Calculated properties

DFT-r2SCAN predicts that SnSi2O5 (space group P21/c) has a net moment of 0.00 μB/atom.
HSE06+D3 predicts that triclinic BiInF8 (space group P-1, #2) has a calculated band gap of 3.68 eV.
DFT-HSE06 predicts that tetragonal B2AsP (space group P-4m2, #115) has a calculated least direct gap of 1.98 eV and a calculated band gap with spin-orbit coupling of 1.74 eV.
r2SCAN+rVV10 predicts that CsAg2VSeS3 (space group Ama2) has a volume of 27.3 Å³/atom.